Task: estimate the rev-vdW-DF2 with HSE06 band edges result for Er on Pb's site in tetragonal PbTiO3 in P4mm (with the pure elements as reservoirs) (remark: the guest's 4f shell is frozen; not checked against measurements).
Answer: defect formation energy with EF halfway between the VBM and CBM -5.53 eV and most stable charge state with the Fermi level at midgap 1 e

Q: What does r²SCAN+rVV10 give for Mg-substituted polar orthorhombic Hf0.5Zr0.5O2 with Mg on 6.25% of cation sites and 3.12% of the O sites vacant to compensate it (film orientation (001), biaxial strain 0%, one Hf15Zr15Mg2O62 SQS, switching path: uniform, polar ↔ spacer layer swap)?
A: The average anion displacement relative to the cations is 0.490 Å and the effective charge of an anion over its travel is -1.98 e.

Q: What does r²SCAN+rVV10 give for polar orthorhombic (Pca21) Hf0.5Zr0.5O2 with La on 12.5% of the cation sites and F on 6.25% of the anion sites (stress-free, one quasi-random Hf14Zr14La4O60F4 cell)?
A: The density ρ is 7.898 g cm⁻³ and the effective polar-mode frequency is 284 cm-1.

Task: estimate the ωB97M-V//ωB97X-D3(BJ) result for gaseous Nb(O)Et3 (name: triethyloxoniobium).
Answer: Nb 4d character of the added electron's orbital in the geometry-optimised anion 82 %, H 1s character of the added electron's orbital in the geometry-optimised anion 5 %, C 2p character of the added electron's orbital in the geometry-optimised anion 5 % and r_rms (added-electron orbital, anion at its optimized geometry) 1.6 Å

Q: What does DD-PBE0 on HSE06 geometries give for a F–Li defect pair (F_O–Li_Ga) in β-gallium sesquioxide in C2/m, no. 12 (charge 0, spin 1/2, on the Ga site with 4 O at a mean 1.84 Å and the O site with 3 Ga at a mean 1.91 Å, about C1 symmetry, nucleus: Ga with 4 O at 1.82 to 1.89 Å, 1.89 Å from the atom with the most spin) (remark: the sign means little, as η is near 1)?
A: The e²qQ/h for ⁶⁹Ga is -24.2 MHz.

Q: What does RPBE//r²SCAN+rVV10 give for the reaction Sn* + 4 F* + Hdmae(g) → Sn vacancy + SnF3(dmae)(g) + HF(g) (dmae = 2-dimethylaminoethoxide) at a top Sn atom (originally bonded to 5 O and 1 F) on fluorinated (110) surface of rutile SnO2 bearing 9.3 F atoms per nm² (cell area 1.29 nm²) (remark: r2SCAN+rVV10 missed its lab check on which materials etch; sensitive to the slab's thickness)?
A: The overall reaction energy per atom removed is 2.31 eV.

Q: What does r2SCAN give for Mg diffusing by the vacancy mechanism in orthorhombic molybdenum mononitride (MoN) in Pnma, no. 62 (Mo-site substitution plus Mo vacancy, b < c < a cell convention, element-rich limits at the elemental phases or spontaneous vacancy onset, ignoring other compounds) (remark: this method missed its lab check; the perfect host can distort, which makes this less sure; a structure wasn't relaxed in its final electronic state; diffusion in real samples may be far faster)?
A: The diffusion activation energy at the equilibrium vacancy concentration under Mo-rich conditions is 3.57 eV and the diffusion activation energy at the equilibrium vacancy concentration under N-rich conditions is 2.55 eV.

Task: estimate the HSE06 on r²SCAN geometries result for a Ga atom (bonded to 4 O at 1.85 to 1.87 Å) in amorphous Ga-Zn mixed oxide with a molar Ga-to-Zn ratio of 1:1 (defect-free, melt-quenched sample 5) (remark: such values missed their lab check; a learned potential made the glass).
Answer: ⁷¹Ga quadrupolar coupling constant C_Q 7.4 MHz